1. HfMgN<sub>2</sub> [R-3m]: OFR2 mean atomic volume 11.0 Å³ per atom
2. VPdGa2 [P4/mmm]: DFT (LDA) mean atomic volume 13.6 Å³ per atom
3. MgK<sub>2</sub>GeCl<sub>6</sub> [R-3]: AM05 mean atomic volume 26.2 Å³ per atom
4. BAl3Sb4 [R3m], at 1 GPa: MACE-MPA-0 (machine-learned potential) mean atomic volume 26.7 Å³ per atom
5. Sn<sub>3</sub>NbS<sub>7</sub>Se [P3m1]: rVV10 mean atomic volume 23.1 Å³ per atom
6. Sn<sub>4</sub>SSe<sub>3</sub> [Pmmm]: SevenNet-0 (machine-learned potential) mean atomic volume 27.1 Å³ per atom
7. Ge<sub>5</sub>Si [I-4m2]: DFT-r2SCAN mean atomic volume 22.3 Å³ per atom
8. Al<sub>4</sub>InAu<sub>5</sub> [P4/mmm]: TM mean atomic volume 16.8 Å³ per atom
9. Ni<sub>7</sub>Ag [P4/mmm]: DFT-r2SCAN mean atomic volume 11.4 Å³ per atom
10. Cd<sub>3</sub>BeS<sub>3</sub>Se [P3m1], under 1 GPa pressure: SG4 mean atomic volume 22.4 Å³ per atom
11. V5Pd [Cmmm], at 4.5 GPa: MS-PBEl mean atomic volume 13.2 Å³ per atom
12. LaF2Cl [R-3m]: r2SCAN+D3(BJ) mean atomic volume 18.8 Å³ per atom
13. CsRbTe [P4/nmm]: PET-OMAD-S (machine-learned potential) mean atomic volume 53.1 Å³ per atom
14. ZrNbZn6 [P4/mmm]: DFT-r2SCAN mean atomic volume 15.6 Å³ per atom
15. Pb₃STeSe [Cmcm]: PET-MAD-S 1.6 (machine-learned potential) mean atomic volume 30.6 Å³ per atom
16. HfBi<sub>2</sub>MgO<sub>6</sub> [R3]: DFT-HSE06 mean atomic volume 13.6 Å³ per atom
17. AgScZr2 [P4mm]: AM05 mean atomic volume 20.9 Å³ per atom
18. Mg2Sb2Se3SI2 [Cm]: vdW-DF mean atomic volume 30.2 Å³ per atom
19. RuB [P-6m2]: PET-OMAD-S (machine-learned potential) mean atomic volume 9.9 Å³ per atom
20. NiAl2 [Fm-3m]: BEEF-vdW mean atomic volume 15.4 Å³ per atom
21. Ga<sub>2</sub>AuV [P4/mmm]: PET-OMat-S (machine-learned potential) mean atomic volume 15.7 Å³ per atom
22. Pt<sub>8</sub>Mo<sub>2</sub>WCr [I4/mmm]: r2SCAN-L mean atomic volume 15.3 Å³ per atom
23. AlHgSe [P-6m2]: MACE-MPA-0 (machine-learned potential) mean atomic volume 30.7 Å³ per atom
24. Zr<sub>2</sub>Hf<sub>2</sub>S<sub>3</sub>Se<sub>5</sub> [P3m1], biaxially strained by +3% in the (0001) plane: rVV10 mean atomic volume 25.8 Å³ per atom
25. Zn<sub>2</sub>SnTl<sub>2</sub>Te<sub>4</sub> [C2/m]: DFT (LDA) mean atomic volume 29.5 Å³ per atom
26. ZnCd<sub>2</sub>O<sub>3</sub> [Cc], under 10 GPa pressure: DFT-PBEsol mean atomic volume 11.2 Å³ per atom
27. pirquitasite (silver zinc tin sulfide) [I-4], under 4 GPa pressure: LC-ωPBE mean atomic volume 21.3 Å³ per atom
28. Ga<sub>2</sub>In<sub>3</sub>P<sub>4</sub>Sb [R3m], biaxially strained by +1.6% in the (0001) plane: DFT (LDA) mean atomic volume 25.2 Å³ per atom
29. ZnAl<sub>3</sub>Sr<sub>2</sub> [R-3m]: DFT-r2SCAN mean atomic volume 23.1 Å³ per atom
30. Al<sub>2</sub>CuSc<sub>3</sub> [P4/mmm]: r2SCAN-L mean atomic volume 18.4 Å³ per atom
31. Ti3VC2Si2 [P3m1]: r2SCAN+rVV10 mean atomic volume 12.3 Å³ per atom
32. InMnAgS<sub>3</sub> [P1], biaxially strained by -1% in the (001) plane: DFT-r2SCAN mean atomic volume 23.3 Å³ per atom